We ran rev-vdW-DF2//r2SCAN+rVV10 on the reaction RuEt(CO)2* + H2 → RuH(CO)2* + C2H6 on amorphous HfO2 with 6.7 OH per nm², carrying the product of O-H* + RuCpEt(CO)2 → O-RuEt(CO)2* + CpH (A = 1.19 nm² per cell) (remark: not checked against measurements; one patch of a glass that a learned potential made; the precursor's own reaction is doubtful) and found that its transition-state energy (relative to the separated reactants) is 0.50 eV, its largest barrier from a minimum on the path itself is 0.25 eV, its reaction energy (from the separated reactants to the adsorbed products) is -0.54 eV and its reaction energy (from the separated reactants to the separated products) is -0.62 eV. When the reaction MoCl5 → MoCl4* + Cl* at a full inhibitor layer of butanethiol (bound by BuSH + OH* → C4H9S* + H2O; 5.7 per nm²) on OH-terminated wz-CoO(0001), 5.7 bridge-bonded OH per nm², a model for cobalt's native oxide (in-plane cell area 1.40 nm², pressure of the gas 10 Pa) is calculated with transition-state theory on rev-vdW-DF2//r2SCAN+rVV10 (remark: not checked against measurements; a higher saddle may lie on the way; a surface atom is drawn up, over an unknown barrier; from a constrained structure, not a true saddle; its electronic state is in doubt; other bonds change too; the inhibitors move aside, over an unknown barrier; the top is only an upper limit; the top may be a constrained point on the way into the layer; this method nearly closes the oxide's gap; with estimated vibrations), the log10 of the reverse rate constant in s⁻¹ (400 °C) is -1.4. When tricarbonyl(1,3-cyclohexadiene)ruthenium adsorbed on a full inhibitor layer of trimethoxy(propyl)silane (bound by Si(nPr)(OMe)3 → SiC5H13O2* + CH3O*; 1.7 per nm²), less one molecule per cell, on clean TiN(100) (A = 1.78 nm² per cell) is calculated with transition-state theory on r2SCAN+rVV10 (remark: not checked against measurements; with estimated vibrations), the Arrhenius activation energy of molecular desorption (250 °C) is 1.09 eV, the log10 of the prefactor of molecular desorption in s⁻¹ (250 °C) is 19.8, the log10 of the rate constant of molecular desorption in s⁻¹ (150 °C) is 6.8, the log10 of the rate constant of molecular desorption in s⁻¹ (250 °C) is 9.3 and the log10 of the rate constant of molecular desorption in s⁻¹ (350 °C) is 11.0. When tricarbonyl(cycloheptatriene)molybdenum adsorbed on a full inhibitor layer of pyridine (bound by pyridine → C5H4N* + ½ H2; 4.7 per nm²), less one molecule per cell, on W(110) (clean surface) (A = 1.48 nm² per cell) is calculated with r2SCAN+rVV10 (remark: not checked against measurements), the molecular adsorption energy (negative if bound) is -1.15 eV. When the reaction O-H* + Cu(dmap)2 → O-Cu(dmap)* + Hdmap (Cu(dmap)2 = bis(1-dimethylamino-2-propoxo)copper) on amorphous SiO2 with 4.1 OH per nm² (1.45 nm² cell) is calculated with ωB97M-V//r2SCAN+rVV10 (remark: not checked against measurements; one patch of a glass that a learned potential made; the slab has a lower form), the reaction energy (from the separated reactants to the adsorbed products) is -1.91 eV, the reaction energy (from the separated reactants to the separated products) is -0.67 eV and the desorption energy of the gaseous product is 1.24 eV. We ran rev-vdW-DF2//r2SCAN+rVV10 on HfI4 adsorbed on a full inhibitor layer of bis(dimethylamino)dimethylsilane (bound by SiMe2(NMe2)2 → SiC6H17N2* + ½ H2; 1.9 per nm²), less one molecule per cell, on Ru(0001) (clean surface) (A = 1.57 nm² per cell) (remark: not checked against measurements) and found that its molecular adsorption energy (negative if bound) is -3.76 eV. We ran transition-state theory on HSE06-D3(BJ)//r2SCAN+rVV10 on bis(cyclopentadienyl)ruthenium adsorbed on hydrogen-terminated silicon (110) surface with one H atom on each topmost Si (A = 1.25 nm² per cell) (remark: not checked against measurements) and found that its Arrhenius activation energy of molecular desorption (250 °C) is 0.42 eV, its log10 of the rate constant of molecular desorption in s⁻¹ (150 °C) is 11.1, its log10 of the rate constant of molecular desorption in s⁻¹ (250 °C) is 12.0, its log10 of the rate constant of molecular desorption in s⁻¹ (350 °C) is 12.7 and its log10 of the rate constant of molecular desorption in s⁻¹ (450 °C) is 13.1. We ran transition-state theory on HSE06-D3(BJ)//r2SCAN+rVV10 on the reaction RuCp2 → Ru(C5H5)* + C5H5* (RuCp2 = bis(cyclopentadienyl)ruthenium) on F-terminated amorphous Al₂O₃ (7.2 F nm⁻²) (in-plane cell area 1.11 nm², pressure of the gas 10 Pa) (remark: r2SCAN+rVV10 missed its lab check on sticking probabilities; a lower path may exist; a structure isn't fully relaxed; one patch of a glass that a learned potential made; the slab has a lower form) and found that its Arrhenius activation energy of the reaction from the adsorbed state (250 °C) is 3.30 eV, its log10 of the rate constant of the reaction from the adsorbed state in s⁻¹ (250 °C) is -19.5, its log10 of the reverse rate constant in s⁻¹ (250 °C) is 7.9 and its log10 of the forward rate per site in s⁻¹, ignoring the reverse reaction (250 °C) is -22.6. We ran transition-state theory on optB88-vdW//r2SCAN+rVV10 on the reaction [C4H9S]* + SiH(NMe2)3 → NMe2* + [C4H9S]SiH(NMe2)2 (SiH(NMe2)3 = tris(dimethylamino)silane) at a full inhibitor layer of butanethiol (bound by BuSH → C4H9S* + ½ H2; 6.1 per nm²), less one molecule per cell, on Cu(111) (clean surface) (in-plane cell area 1.48 nm², pressure of the gas 10 Pa) (remark: not checked against measurements; from a constrained structure, not a true saddle; with estimated vibrations) and found that its log10 of the rate constant of the reaction from the adsorbed state in s⁻¹ (250 °C) is -21.7. We ran transition-state theory on rev-vdW-DF2//r2SCAN+rVV10 (no better than guessing on published processes) on the initial uptake of HfCl4 with no inhibitor on bare Cu(111) versus hydroxylated rutile SnO2(110), with 4.7 terminal OH and 4.7 bridging OH per nm² (at 10 Pa precursor) (remark: this method missed its lab check on sticking probabilities; first steps on ideal surfaces, not a film's selectivity; the limits are for a further step that takes 1 s or no time; this approach missed its lab check on selectivity; uptake on SnO2 may be too high) and found that its lower limit of log10 of the uptake rate on Cu(111) over that on SnO2 (150 °C) is -8.8, its lower limit of log10 of the uptake rate on Cu(111) over that on SnO2 (250 °C) is -10.2, its lower limit of log10 of the uptake rate on Cu(111) over that on SnO2 (350 °C) is -11.0, its upper limit of log10 of the uptake rate on Cu(111) over that on SnO2 (150 °C) is 0.0, its upper limit of log10 of the uptake rate on Cu(111) over that on SnO2 (250 °C) is 0.0 and its upper limit of log10 of the uptake rate on Cu(111) over that on SnO2 (350 °C) is 0.0. We ran transition-state theory on r2SCAN+rVV10 on the reaction RuCpEt(CO)2 → Ru(C5H5)Et(CO)* + CO* (RuCpEt(CO)2 = dicarbonyl(cyclopentadienyl)(ethyl)ruthenium) on disordered RuO₂ layer on Ru(0001), with 3.8 OH per nm² (a model of ruthenium's native oxide) (in-plane cell area 1.57 nm², pressure of the gas 10 Pa) (remark: this method missed its lab check on sticking probabilities; one patch of a glass that a learned potential made; the product can fall back, so it assumes a further step that takes 1 s; with estimated vibrations) and found that its log10 of the net rate per site in s⁻¹, ignoring competing reactions (150 °C) is -7.7, its log10 of the net rate per site in s⁻¹, ignoring competing reactions (250 °C) is -9.0, its log10 of the net rate per site in s⁻¹, ignoring competing reactions (350 °C) is -9.9 and its log10 of the net rate per site in s⁻¹, ignoring competing reactions (450 °C) is -10.6. We ran r2SCAN+rVV10 on a full inhibitor layer of bis(dimethylamino)dimethylsilane (bound by SiMe2(NMe2)2 → SiC4H12N* + C2H6N*) on bare cubic TaN(100), distorted (1.54 nm² cell, 1.3 molecules per nm²) (remark: its electronic state is in doubt) and found that its diameter of the widest opening once the most weakly held molecule is removed is 6.9 Å, its fraction of the surface covered by the molecules' van der Waals spheres is 0.80, its diameter of the widest opening is 3.5 Å and its mean height of the molecules' top atoms above the surface is 4.0 Å.